DFT results

Formula	Symmetry	Case	Method	Remark	Computed smallest direct gap [eV]	experimental value
Ge2SeTe	-	free-standing 2D crystal, +2% uniaxial strain in its plane, at right angles to a shortest lattice vector	PBE0@PBE	-	1.785	-
Ba2TiSnO6	P4/mmm	at 3 GPa	PBE0	-	4.244	-
ilmenite magnesium titanium trioxide	-	at 2.5 GPa	PBEsol	-	3.636	MgTiO3 (R-3) at ambient pressure: band gap = 3.7 eV (298 K)
tetragonal barium metatitanate	-	+2.4% uniaxial strain along [110]	PBE	-	2.060	unstrained BaTiO3 (tetragonal, P4mm): smallest direct gap = 3.05 eV (single crystal, 298 K, from k^2 extrapolation, optical absorption edge)
Al2AsSb	P3m1	-	PBE0	-	1.618	-
anatase-type tin(IV) oxide	-	-	revPBE	-	2.060	SnO2 (rutile, P42/mnm): band gap = 3.7 eV (0 K)
anatase titanium(IV) oxide	I41/amd	+1% uniaxial strain along [110]	GW (G0W0 from PBEsol)	-	4.030	unstrained TiO2 (anatase, I41/amd): smallest direct gap = 3.5 eV
BiSb3SeTe5	Cm	+2.4% biaxial strain in the (010) plane	PBE+D3(BJ)	doubtful: the gap is so narrow that the bands may be crossed or inverted	0.125	-
Zn3SeTe2	I-4m2	+1.2% uniaxial strain along [001]	PBE0@PBE	-	2.647	-
YTlOSe	Pmm2	+1.6% biaxial strain in the (010) plane	PBE	-	1.317	-
Sc2GaAlO6	P-6m2	at 12 GPa	PBE	-	3.988	-
GeSiO4	F-43m	-	GW (G0W0 from PBE)	-	7.376	-
ScAlN2	R-3m	-	revPBE	-	2.611	-
Ag2SnWO6	R-3	-	LAK	-	2.542	-
MgZnCl4	C2/m	-	r²SCAN+D4	-	5.238	-
A-type yttrium sesquioxide	-	-0.5% biaxial strain in the (0001) plane	HSE06@PBE	-	6.103	unstrained Y2O3 (Ia-3): band gap = 5.8 eV
In3Sc5N8	P3m1	on the lattice of In3Ga5N8	HSE06	-	2.340	-
Zn2SSe	R3m	-	HSE06@PBE	-	2.359	-
BiCuSeO	P4/nmm	at 10 GPa	HSE06	-	1.709	-
In3Ga4AlP8	Pm	-	PBEsol	-	0.929	-
ScGaGeSiO7	P1	-3% biaxial strain in the (001) plane, other dimensions held	HSE06	-	6.229	-
marcasite FeS2	Pnnm	-1% biaxial strain in the (001) plane	HSE06	-	2.713	-
tetragonal PbTiO3	P4mm	+3% uniaxial strain along [100], other dimensions held	WC	-	2.754	-
h-scandium(III) nitride	-	started as P63/mmc	GW (G0W0 from PBE)	-	2.285	ScN (rock-salt, Fm-3m): smallest direct gap = 2.1 eV